First-principles data

hexagonal TiCd$_2$ (P6/mmm, hexagonal) by linear response in PBEsol -> λ$_e$-ph 0.41
monoclinic Zr$_5$NbC$_5$ (C2/m, monoclinic) by linear response in PBEsol -> λ$_e$-ph 0.35